Crystal; Symmetry; System; Theory; Density of states within about 0.2 eV of the Fermi energy [states/eV per atom]
TiSiGe; Fdd2; (010) surface, 8.6 Å film; DFT-LDA; 0.761